First-principles data

Compound	Symmetry	System	Method	Remark	Result
monoclinic Ag1 Cu1 F4	P21/c	-	PBE+D3(BJ)	doubtful	distance from F to its farthest first-shell neighbor 1.868 Å
trigonal C4 Nb1 Si2 Ti1	P3m1	biaxial ε∥ = -1.6%, (0001) plane	DFT-PBE	-	DOS within ~0.2 eV of EF 0.320 states/eV per atom